First-principles data

Calculations on rhombohedral ZnSnBiSb in No. 160 with r²SCAN+rVV10 yield a Sb 5p PDOS at EF (states/eV/Sb atom) of 0.11.
Calculations on tetragonal Mg2Ir5SnB2 in No. 127 with r²SCAN yield an Ir 5d PDOS at EF (states/eV/Ir atom) of 0.15, a Sn 5s PDOS at EF (states/eV/Sn atom) of 0.005, a Sn 5p PDOS at EF (states/eV/Sn atom) of 0.073 and a B 2p PDOS at EF (states/eV/B atom) of 0.069.
Calculations on tetragonal ZrTiPd6 in No. 123 with r²SCAN yield a Zr 4d PDOS at EF (states/eV/Zr atom) of 0.17, a Ti 3d PDOS at EF (states/eV/Ti atom) of 1.12 and a Pd 4d PDOS at EF (states/eV/Pd atom) of 0.048.
With r²SCAN, we obtain for tetragonal Sc2ZrNbO in No. 123 a Sc 3d PDOS at EF (states/eV/Sc atom) of 0.37, a Zr 4d PDOS at EF (states/eV/Zr atom) of 0.52, a Nb 4d PDOS at EF (states/eV/Nb atom) of 1.21 and an O 2p PDOS at EF (states/eV/O atom) of 0.009.
Calculations on orthorhombic La2InSn in No. 74 with r²SCAN yield a La 5d PDOS at EF (states/eV/La atom) of 0.71, a La 4f PDOS at EF (states/eV/La atom) of 0.095, an In 5s PDOS at EF (states/eV/In atom) of 0.034, an In 5p PDOS at EF (states/eV/In atom) of 0.44, a Sn 5s PDOS at EF (states/eV/Sn atom) of 0.021 and a Sn 5p PDOS at EF (states/eV/Sn atom) of 0.16.
Calculations on Pr5Sn3 in I4/mcm with r²SCAN yield a Pr 5d PDOS at EF (states/eV/Pr atom) of 1.06, a Sn 5s PDOS at EF (states/eV/Sn atom) of 0.015 and a Sn 5p PDOS at EF (states/eV/Sn atom) of 0.15.
With r²SCAN, we obtain for orthorhombic Sc5Ga2Te2 in No. 64 a Sc 3d PDOS at EF (states/eV/Sc atom) of 0.66, a Ga 4s PDOS at EF (states/eV/Ga atom) of 0.004, a Ga 4p PDOS at EF (states/eV/Ga atom) of 0.064, a Te 5s PDOS at EF (states/eV/Te atom) of 0.005 and a Te 5p PDOS at EF (states/eV/Te atom) of 0.035.
Calculations on ZrMnCo2Ir2Al2 in P-4m2 with r²SCAN yield a Zr 4d PDOS at EF (states/eV/Zr atom) of 0.15, a Mn 3d PDOS at EF (states/eV/Mn atom) of 0.23, a Co 3d PDOS at EF (states/eV/Co atom) of 0.18, an Ir 5d PDOS at EF (states/eV/Ir atom) of 0.16 and an Al 3p PDOS at EF (states/eV/Al atom) of 0.10.